First-principles data

Formula, Case, Theory, Remark, Result
amorphous Al2O3 with 7.2 OH per nm², "surface O atom (bonded to H and 2 Al; donating an H bond to O; 2.5 Å below the adsorbate-free surface's top heavy atom) beside intact adsorbed Hf(OMe)4, coverage 0.90 per nm²", r²SCAN ΔSCF on r²SCAN+rVV10 geometries, "its lab check passed, but had no case like this; one small patch, and a learned potential made the glass; the surface is metastable, as it has a lower form; partly dissociated, with a bond stretched by over 18%; a bond of the surface opens", BE(O 1s) relative to E_vac of the surface prior to adsorption (single-line experimental calibration) 537.65 eV; O 1s BE shift from the substrate signal 1.61 eV; initial-state part of BE(O 1s) − BE(substrate O 1s) 1.05 eV; screening component of the substrate-referenced oxygen 1s binding-energy shift 0.56 eV
(101)-oriented α-cristobalite SiO2 with a single-silanol surface concentration of 4.9 × 10¹⁴ cm⁻², "surface O atom (bonded to Si, and to Sn of the adsorbate; 0.4 Å below the adsorbate-free surface's top heavy atom) beside the adsorbed product of the step O-Sn(NMe2)3* + O3 → O-Sn(NMe2)2(NMeCH2-OOOH)* (earlier: Sn(NMe2)4 binds at O-H and loses NMe2 as HNMe2), coverage 0.61 per nm²", HSE06 ΔSCF on r²SCAN+rVV10 geometries, "its lab check passed, but had no case like this; the product may have lower forms", BE(O 1s) relative to E_vac of the surface prior to adsorption (single-line experimental calibration) 536.94 eV; O 1s BE shift from the substrate signal -1.02 eV
bare a-InGaZnO4, "surface O atom (bonded to Ga and In, and to In of the adsorbate; 0.2 Å below the adsorbate-free surface's top heavy atom) beside intact adsorbed InCl3, coverage 0.86 per nm²", r²SCAN ΔSCF on r²SCAN+rVV10 geometries, "its lab check passed, but had no case like this; one small patch, and a learned potential made the glass", BE(O 1s) relative to E_vac of the surface prior to adsorption (single-line experimental calibration) 536.23 eV; O 1s BE shift from the substrate signal 0.20 eV; initial-state part of BE(O 1s) − BE(substrate O 1s) 0.02 eV; screening component of the substrate-referenced oxygen 1s binding-energy shift 0.18 eV
"hydroxylated monoclinic HfO2(-111), with 2.3 terminal OH and 2.3 bridging OH per nm²", "O atom (in C9H21O3Ti; bonded to C and Ti) of the adsorbed product of the step O-H* + Ti(OiPr)4 → O-Ti(OiPr)3* + iPrOH, coverage 0.76 per nm²", r²SCAN ΔSCF on r²SCAN+rVV10 geometries, "its lab check passed, but had no case like this; the product may have lower forms", BE(O 1s) relative to E_vac of the surface prior to adsorption (single-line experimental calibration) 536.29 eV; O 1s BE shift from the substrate signal 1.09 eV; initial-state part of BE(O 1s) − BE(substrate O 1s) 0.66 eV; screening component of the substrate-referenced oxygen 1s binding-energy shift 0.43 eV
bare Mo(110), "O atom (bonded to C and Hf) of intact adsorbed Hf(OMe)4, coverage 0.89 per nm²", r²SCAN ΔSCF on r²SCAN+rVV10 geometries, "its lab check passed, but had no case like this; the hole is probably overscreened in this small cell", "EB(O 1s) (EF = 0, calibrated to one experimental line) 531.55 eV"
bare Ru(0001), "O atom (in C9H10O3Ru; bonded to C) of reacted tricarbonyl(2,3-dimethylbutadiene)ruthenium (split into C8H10O2Ru (on Ru) and CO (on Ru)), coverage 0.99 per nm²", PBEsol ΔSCF on r²SCAN+rVV10 geometries, "its lab check passed, but had no case like this; other products may be lower; a charge-transfer final state, so the main line may lie higher", "EB(O 1s) (EF = 0, calibrated to one experimental line) 532.39 eV"